When ZnSiN2 in P3m1 (+0.5% uniaxial strain along [0001]) is calculated with GW (G0W0@LDA), the computed band gap is 2.01 eV.
We ran HSE06@PBE on GeSn5N8 in F-43m (+1.5% uniaxial strain along [001]) and found that its computed band gap is 1.34 eV.